Q: What does HISS give for a Mo-on-Ga substitution in beta-gallium(III) oxide [C2/m, No. 12] (on the Ga site with 6 O neighbours at a mean 2.00 Å, net spin 0 μB at charge +3 and 1 μB at charge +2, in a metastable form at charge +3) (remark: the host also self-traps holes; such values missed their lab check)?
A: The vertical emission energy if radiative (hole capture at charge +2) is 0.25 eV and the vertical photoionization energy (hole release from charge +3) is 2.71 eV.

Q: What does r2SCAN+rVV10//rev-vdW-DF2 give for SiH3SiHSiH3 on the Ni/Si-terminated (111) surface of NiSi at an initial CH2CHCH2 coverage of 1.7 nm⁻² (1.16 nm² cell) (remark: the same calculation in rev-vdW-DF2 missed its lab check on clean surfaces)?
A: The formation energy (against SiH4(g) and H2(g)) is -1.21 eV and the change in adsorption energy from the clean surface (positive if weaker) is 0.01 eV.

Q: What does PBEsol ΔSCF on r2SCAN+rVV10 geometries give for a surface O atom (bonded to H and Si, and to In of the adsorbate; donating an H bond to O; 0.3 Å below the adsorbate-free surface's top heavy atom) beside intact adsorbed InMe2Cl on α-cristobalite SiO2(101) with 4.9 single silanols per nm² (coverage 0.61 per nm²) (remark: its lab check passed, but had no case like this)?
A: The core-level O 1s binding energy (from the vacuum level of the adsorbate-free surface, calibrated to one measured line) is 538.89 eV and the core-level O 1s binding-energy shift (relative to the substrate's own line) is 0.95 eV.

Task: estimate the RPBE//r2SCAN+rVV10 result for the reaction Hf(acnac)3* + Cl* → Hf vacancy + HfCl(acnac)3(g) (acnac = 4-iminopent-2-en-2-olate) at a top Hf atom (originally bonded to 4 O and 3 Cl) on Cl-terminated m-HfO2(-111) (9.2 Cl nm⁻²) (1.31 nm² cell) (remark: not checked against measurements; includes the strain of a crowded layer; may include a rearrangement of the surface).
Answer: desorption energy of the etch product -1.84 eV